Computed values

anti-NiAs-type niobium mononitride, Re on the Nb site (Re(Nb)), sublattice concentration 1/18 | DFT-PBEsol | substitution energy 3.8 eV